{"formula": "atomic H on Cp-precovered Mo(110) (2.3 Cp/nm²)", "case": "1.75 nm² cell", "xc": "RPBE//rev-vdW-DF2", "remark": "the same calculation in rev-vdW-DF2 missed its lab check on clean surfaces; the clean surface's cell may differ in width", "change in adsorption energy from the clean surface (positive if weaker) [eV]": 0.04}
{"formula": "CH3C(O)CHC(CH2)O adsorbed on Rh(111) precovered with 23.5 B per nm²", "case": "1.57 nm² cell", "xc": "r2SCAN+rVV10//rev-vdW-DF2", "remark": "the same calculation in rev-vdW-DF2 missed its lab check on clean surfaces; the surface itself rearranges; the layer has a lower arrangement that the search missed; the search may have missed a lower arrangement of the layer; the slab's lower magnetic state isn't used; the clean surface's cell may differ in width", "change in adsorption energy from the clean surface (positive if weaker) [eV]": -1.80}
{"formula": "H2 adsorbed on Ru(0001) precovered with 1.3 cymene per nm²", "case": "1.59 nm² cell, cymene: p-cymene", "xc": "r2SCAN+rVV10//rev-vdW-DF2", "remark": "the same calculation in rev-vdW-DF2 missed its lab check on clean surfaces; an adsorbed state may be short-lived; it may split as it lands; the clean surface's cell may differ in width", "change in adsorption energy from the clean surface (positive if weaker) [eV]": 0.11}
{"formula": "Ir(MeCp)(chd) adsorbed on Ir(111) precovered with 5.6 CO per nm²", "case": "1.61 nm² cell, chd: 1,3-cyclohexadiene", "xc": "rev-vdW-DF2", "remark": "this method missed its lab check on clean surfaces; includes a transfer of charge that depends on the cell, and is probably overstated; it binds differently on the clean surface", "change in adsorption energy from the clean surface (positive if weaker) [eV]": 0.23}
{"formula": "Cp adsorbed on Al/Ni-terminated NiAl(110) precovered with 0.6 Ni(Cp) per nm²", "case": "1.64 nm² cell", "xc": "r2SCAN+rVV10//rev-vdW-DF2", "remark": "the same calculation in rev-vdW-DF2 missed its lab check on clean surfaces; the clean surface's cell may differ in width", "change in adsorption energy from the clean surface (positive if weaker) [eV]": 0.03}
{"formula": "HCl adsorbed on the O-precovered (10.4 nm⁻²), Ni/Si-terminated NiSi(111) surface", "case": "1.16 nm² cell", "xc": "r2SCAN+rVV10//rev-vdW-DF2", "remark": "the same calculation in rev-vdW-DF2 missed its lab check on clean surfaces; the surface itself rearranges; the layer rearranges into a lower form than its reference; the layer has a lower arrangement that the search missed; the search may have missed a lower arrangement of the layer; may include a further rebuilding of the surface; it binds differently on the clean surface", "change in adsorption energy from the clean surface (positive if weaker) [eV]": -0.11}
{"formula": "Co(cyclo[CCHCHCHCH]) adsorbed on Si-terminated CoSi2(111) precovered with 2.0 Co(Cp) per nm²", "case": "1.49 nm² cell", "xc": "optB88-vdW//rev-vdW-DF2", "remark": "the same calculation in rev-vdW-DF2 missed its lab check on clean surfaces; the clean surface's cell may differ in width", "change in adsorption energy from the clean surface (positive if weaker) [eV]": 0.18}
{"formula": "Mo(cyclo[CCHCHCHCHCH]) adsorbed on Si-terminated tetragonal MoSi2(112) precovered with 9.7 Si per nm²", "case": "1.24 nm² cell", "xc": "RPBE//rev-vdW-DF2", "remark": "the same calculation in rev-vdW-DF2 missed its lab check on clean surfaces; the surface itself rearranges; the layer rearranges into a lower form than its reference; it binds differently on the clean surface", "change in adsorption energy from the clean surface (positive if weaker) [eV]": 0.63}
{"formula": "SiH3Cl adsorbed on Si-terminated NiSi2(111) precovered with 3.3 (EtCp) per nm²", "case": "1.54 nm² cell", "xc": "optB88-vdW//rev-vdW-DF2", "remark": "the same calculation in rev-vdW-DF2 missed its lab check on clean surfaces; the layer has a lower arrangement that the search missed; the search may have missed a lower arrangement of the layer; the clean surface's cell may differ in width", "change in adsorption energy from the clean surface (positive if weaker) [eV]": -0.08}
{"formula": "C2 on Al/Sc-terminated Al3Sc(111) at an initial Al adatom coverage of 13.8 × 10¹⁴ cm⁻²", "case": "1.16 nm² cell", "xc": "optB88-vdW//rev-vdW-DF2", "remark": "the same calculation in rev-vdW-DF2 missed its lab check on clean surfaces; the surface itself rearranges", "change in adsorption energy from the clean surface (positive if weaker) [eV]": 0.42}
{"formula": "RuCp2 adsorbed on Al-terminated RuAl(100) precovered with 14.9 Al per nm²", "case": "1.61 nm² cell", "xc": "r2SCAN+rVV10//rev-vdW-DF2", "remark": "the same calculation in rev-vdW-DF2 missed its lab check on clean surfaces; the layer is metastable; it binds differently on the clean surface", "change in adsorption energy from the clean surface (positive if weaker) [eV]": -0.17}